DFT results

## C15 Laves phase TaV2, In_V, on 1 of 16 sublattice sites
PBEsol results
substitution energy E_sub: 0.64 eV

## YSc4In3N8 (space group Pm, no. 6), neutral V_Sc (site 3 of 4), calculated in a cell of 32 atoms
HSE06 results
theoretical largest eigenvalue gap in the neighborhood of the Fermi level: 1.194 eV
theoretical energy gap between occupied and unoccupied states: 0.000 eV
total magnetic moment per cell: 3 μ_B
largest local magnetic moment (spin contribution): 0.503 μ_B

## Zr3Ir2PdAl3(10-10) surface (space group P-62m, no. 189), film thickness 12.3 Å
r2SCAN results
work function φ: 3.97 eV

## V4PS8 (space group F-43m), neutral S vacancy (4-fold site), 26-atom cell
PBEsol+DMFT results
largest paramagnetic-state d-shell local moment at long times: 0.677 μ_B
max. instantaneous d moment: 1.908 μ_B

## Hf5NbRh4(110) surface (space group P4/mmm, no. 123), film thickness 7.0 Å
vdW-DF2 results
remark: doubtful
density of states within about 0.2 eV of the Fermi energy: 0.977 states/eV per atom

## Y5SiSe5(100) surface (space group C2/m, no. 12), film thickness 12.1 Å
r2SCAN results
mean distance to the closest neighbouring atom: 2.815 Å
height difference between the highest and lowest nuclei in the film: 10.58 Å
minimum interatomic distance: 2.730 Å

## Mn3Sb, (111) film, about 9 Å thick, with Rh for the outermost Mn
HSE06 results
theoretical band gap: 0.00 eV

## MgCrO3 (space group R-3, no. 148)
LDA results
density of states within about 0.2 eV of the Fermi energy: 0.643 states/eV per atom
spin polarization near the Fermi level: 100 %
largest local magnetic moment (spin contribution): 1.872 μ_B